First-principles data

## In2Al2N3Sb [Pmm2]
r2SCAN+rVV10+SOC results
E_f: -0.49 eV per atom

## Ba3AsCl3 [Pm-3m, #221], constrained to the Sr3AsCl3 lattice
HSEsol results
calculated smallest valence-to-conduction band gap at the same k-point: 0.965 eV

## ScNbGa [P4/nmm, #129]
DFT-HSE06 results
calculated VBM–CBM gap: 0.00 eV

## BaVNiAs2 [I-4m2]
DFT-r2SCAN results
V/N: 21.2 Å³/atom

## ordered HfTe0.75Se0.25 [C2, #5]
N12-SX results
mixing enthalpy with respect to I41md HfSe and I41md HfTe: 42.31 meV atom⁻¹

## NaCuInGaTe4 [I-4, #82], constrained to the AgCuInGaTe4 lattice
DFT-r2SCAN results
remark: without LO-TO splitting
maximum zone-center phonon frequency (no LO-TO splitting): 223 cm⁻¹

## Mg3Pd2Cu [P4/mmm, #123]
DFT-PBEsol results
density of states N(E) averaged over approximately E_F ± 0.2 eV: 0.342 states/eV per atom
isotropic shear modulus μ (Hill approximation): 34.03 GPa
E_Hill: 91.08 GPa
stiffness matrix element C11: 116.0 GPa
stiffness matrix element C12: 78.73 GPa
stiffness matrix element C13: 87.20 GPa

## PbSnSSe [R3m], at 0.5 GPa
CAM-B3LYP results
remark: doubtful: it relaxed to a cell whose proportions differ from the given one's by over 8%
V/N: 29.0 Å³/atom

## mazorite (Ba3P2O8)
HISS results
calculated smallest valence-to-conduction band gap at the same k-point: 7.928 eV

## wurtzite GaN [P63mc, #186], +2% biaxial strain parallel to (11-20)
PET-MAD-S 1.6 (machine-learned potential) results
E_strain: 10.95 meV atom⁻¹
average in-plane stress (tensile positive): 7.562 GPa

## Ca6CuAu2Bi3 [Immm]
DFT-r2SCAN results
E_f: -0.79 eV per atom

## AsSeCl [P3m1, #156]
r2SCAN+D3(BJ) results
frequency of the lowest Γ-point optical mode (negative values denote imaginary frequencies): 93.60 cm⁻¹

## CsCaI3 [Cmcm, #63], constrained to the CsPbI3 lattice
LAK results
calculated smallest valence-to-conduction band gap at the same k-point: 4.048 eV

## Ni2CuGa [P4/mmm, #123]
DFT-HSE06 results
stiffness matrix element C33: 225.3 GPa
stiffness matrix element C44: 117.7 GPa
Hill-averaged Poisson ratio: 0.300
longitudinal sound velocity v_l (polycrystalline): 5.543 km s⁻¹
v_t (polycrystal): 2.960 km s⁻¹
Θ_D (elastic): 436.5 K

## Hf2VPt [Fm-3m, #225]
rMS-RPBEl results
V/N: 17.6 Å³/atom

## PbB2SiO6 [R-3, #148], constrained to the PbB2GeO6 lattice
DD-r2SCANH results
calculated VBM–CBM gap: 6.93 eV

## L12 ZrRh3 [Pm-3m], +3.6% biaxial strain in the (111) plane, other dimensions held
PET-MAD-S 1.6 (machine-learned potential) results
remark: without LO-TO splitting
maximum zone-center phonon frequency (no LO-TO splitting): 178 cm⁻¹

## Ru2CuAl3 [Cmmm, #65]
DFT-r2SCAN results
remark: without LO-TO splitting
maximum zone-center phonon frequency (no LO-TO splitting): 393 cm⁻¹

## ordered Sc0.25In0.75N [P-43m, #215]
SCAN+rVV10 results
V/N: 15.2 Å³/atom

## TaRh2Al3 [P4mm, #99]
MS-B86bl results
remark: doubtful: the average over energy may be far from the value at the Fermi level itself, and can even change the other way
density of states N(E) averaged over approximately E_F ± 0.2 eV: 0.474 states/eV per atom

## KTe [Pbam], -2.4% biaxial strain in the (001) plane
DFT-PBEsol results
remark: without LO-TO splitting
maximum zone-center phonon frequency (no LO-TO splitting): 147 cm⁻¹

## Sr2Pd2Mn2Si3Ge [C2, #5]
DFT-r2SCAN results
total magnetic moment per atom: 0.71 μB per atom

## Rh2PtCuAl4 [R-3m, #166]
HISS results
density of states N(E) averaged over approximately E_F ± 0.2 eV: 0.145 states/eV per atom
isotropic shear modulus μ (Hill approximation): 80.65 GPa
E_Hill: 212.9 GPa
stiffness matrix element C11: 337.9 GPa
stiffness matrix element C12: 137.8 GPa
stiffness matrix element C13: 117.7 GPa

## Nb2PtAl3 [Cmmm, #65], +1% biaxial strain parallel to (001)
DFT-r2SCAN results
V/N: 16.0 Å³/atom

## CsRbCa2Sb2 [P4mm, #99]
DFT-PBEsol results
orientationally averaged electronic relative permittivity ε_r,∞: 6.341
orientationally averaged refractive index in the long-wavelength limit: 2.518
signed birefringence (n_ε − n_ω): -0.130

## NaLaIn2Br6 [R3, #146]
LAK results
remark: doubtful
CBM effective mass: 5.09 mₑ

## TaWS3Te [P3m1, #156]
r2SCAN+D3(BJ) results
V/N: 20.3 Å³/atom

## Ca3Zn3BiSb2H3 [R3, #146]
LAK results
remark: doubtful: it includes the strain energy of another functional's geometry
E_f: -0.51 eV per atom

## Mg3Sc2Rh [P4/mmm, #123]
MACE-MPA-0 (machine-learned potential) results
remark: without LO-TO splitting
maximum zone-center phonon frequency (no LO-TO splitting): 214 cm⁻¹

## InS [R-3m, #166], (0001) in-plane biaxial strain of -3%, no out-of-plane cell relaxation
r2SCAN+D3(BJ) results
E_strain: 17.57 meV atom⁻¹
average in-plane stress (tensile positive): -3.698 GPa

## 3R-MoS2 [R3m], +2% uniaxial strain along [1-100]
GFN1-xTB (tight binding) results
remark: doubtful: it relaxed to a cell whose proportions differ from the given one's by over 8%
E_strain: 2.875 meV atom⁻¹
applied uniaxial stress (σ > 0 for tension): 2.555 GPa

## YInGa2N4 [I-4, #82]
DD-RSH-CAM results
calculated VBM–CBM gap: 2.70 eV